| Crystal | Symmetry | Case | Theory | Remark | Result |
|---|---|---|---|---|---|
| filled skutterudite YRu4P12 | - | - | TPSS | - | density of states within about 0.4 eV of the Fermi level 0.177 states/eV per atom |
| Ti2WCo | P4/mmm | neutral cobalt vacancy defect, periodic cell with 32 atoms | r2SCAN+rVV10 | - | density of states within about 0.4 eV of the Fermi level 0.863 states/eV per atom; spin polarisation near the Fermi level 5.77 %; largest spin moment on one atom 1.237 μB |
| RuGa2 | Fddd | (001) slab, film 6.5 angstroms in thickness | LDA | - | work function 4.48 eV |
| ordered Ga0.25Al0.75P0.5As0.5 | P3m1 | neutral aluminum vacancy defect (next to 1 As and 3 P), periodic cell with 32 atoms | GGA-PBEsol | doubtful | net spin moment of the cell 0.459 μB; largest spin moment on one atom 0.061 μB |
| Zn2SnSiN4 | Pmn21 | - | HSE | - | calculated band gap 2.57 eV |
| SnPt2O6 | C2/m | sheet, 1 layer | r2SCAN+D3(BJ)-ATM | doubtful | electron effective mass 1.34 electron masses |
| BaPdNiO4 | Imma | strontium dopant on a barium site, substituted fraction x = 1/4 | HSE | - | calculated widest gap near the Fermi level 2.069 eV; calculated gap between filled and empty levels 2.069 eV; net spin moment of the cell 8 μB; largest spin moment on one atom 1.737 μB |
| MgY2Rh | P4/mmm | Cu substituting for Mg, 1 in 8 | GGA-PBEsol | - | substitution energy 0.21 eV |
| NiTeO4 | Imma | neutral lithium at an interstitial site, periodic cell with 24 atoms | GGA-PBEsol | not the ground state; doubtful: the moment doesn't fit the electron count, so bands are partly filled on this k-mesh | net spin moment of the cell 8.664 μB; largest spin moment on one atom 1.547 μB |
| YPdAs | P63mc | - | TASK | - | density of states within about 0.2 eV of the Fermi level 0.254 states/eV per atom |
| LaY3Ag2 | P4/mmm | (110) surface, 10.1 Å film | MACE-MPA-0 (machine-learned potential) | - | surface energy 0.81 J/m² |
| Sb6SeTe8 | C2/m | 2D sheet, layer number N = 1 | HISS | - | electron affinity 4.19 eV |
| Mn3CdGe2 | P6/mmm | - | HISS | - | density of states within about 0.4 eV of the Fermi level 0.481 states/eV per atom; spin polarisation near the Fermi level -34.69 %; largest spin moment on one atom 4.225 μB |
| Ta15Ru | Pm-3m | - | GGA-PBEsol | - | density of states within about 0.4 eV of the Fermi level 1.157 states/eV per atom |
| ThCr2Si2-type LaCo2P2 | I4/mmm | (101) slab, film 10.6 angstroms in thickness | LDA | - | density of states within about 0.2 eV of the Fermi level 0.819 states/eV per atom; largest spin moment on one atom 0.000 μB |
| TaW2Mo8 | C2/m | (001) surface, 17.8 Å film | GGA-PBEsol | - | density of states within about 0.2 eV of the Fermi level 0.653 states/eV per atom |
| β-WSi2 | - | magnesium dopant on a tungsten site, substituted fraction x = 1/9 | r²SCAN | - | substitution energy 2.49 eV |
| MgLa2YN | P4/mmm | neutral La vacancy, 30-atom cell | AM05 | - | density of states within about 0.4 eV of the Fermi level 0.870 states/eV per atom |
| NpPd2Si2 | I4/mmm | - | r²SCAN | not the ground state | formation energy -0.81 eV per atom |
| Cu6Zn | R-3 | mercury dopant on a zinc site, substituted fraction x = 1/4 | HISS | - | density of states within about 0.4 eV of the Fermi level 0.218 states/eV per atom |
| Y4SnBi2 | I-42d | neutral carbon at an interstitial site, periodic cell with 28 atoms | AM05 | - | density of states within about 0.4 eV of the Fermi level 0.714 states/eV per atom |
| MgCu3Zn2 | P63/mmc | - | HSE | - | calculated band gap 0.00 eV |
| gamma-Ge3N4 | Fd-3m | Ti substituting for Ge (6-fold site), 1 in 24 | SevenNet-l3i5 (machine-learned potential) | - | substitution energy -3.04 eV |
| GaAl3PSb3 | Amm2 | Se substituting for P, 16.7% Se | r²SCAN | - | calculated widest gap near the Fermi level 0.512 eV; calculated gap between filled and empty levels 0.000 eV |
| Cd2ZnS2Te | P3m1 | - | Stillinger-Weber (force field) | - | elastic constant C44 29.49 GPa; Poisson's ratio (Hill average) 0.293; longitudinal speed of sound in a polycrystal 4.647 km/s; transverse speed of sound in a polycrystal 2.514 km/s; elastic Debye temperature 282.9 K |
| ordered Ta0.25Nb0.75As0.125P0.875 | Amm2 | molybdenum dopant on a niobium site (site 4 of 4), substituted fraction x = 1/12 | r2SCAN+SOC | - | calculated gap between filled and empty levels 0.000 eV |
| Co9B2Ge4 | I-42m | neutral Co interstitial, 30-atom cell | r²SCAN | - | largest shift of a host atom 0.288 Å |
| cubic Hf3N4 | I-43d | lutetium dopant on a hafnium site, substituted fraction x = 1/24 | PET-OMat-S (machine-learned potential) | - | substitution energy 0.53 eV |
| LuBiO4 | C2/c | (010) slab, film 5.5 angstroms in thickness | GGA-PBEsol | - | electron affinity 5.99 eV |
| Li3RhH4 | Cmcm | iridium dopant on a rhodium site, substituted fraction x = 1/8 | r²SCAN | - | lattice constant a 3.758 Å; lattice constant b 8.890 Å; lattice constant c 8.775 Å; mean distance from the doped site to its 4 nearest neighbours 1.668 Å; change in volume per atom 0.089 % |
| ordered Mg0.2Zn0.8O | R3m | chlorine dopant on an oxygen site (site 2 of 5), substituted fraction x = 1/20 | BEEF-vdW | doubtful: it includes the strain energy of another functional's geometry | substitution energy 2.38 eV |
| SrGeF6 | R-3 | neutral F vacancy, 32-atom cell | DD-PBE0 | - | calculated gap between filled and empty levels 5.680 eV; net spin moment of the cell 1 μB; largest spin moment on one atom 0.212 μB |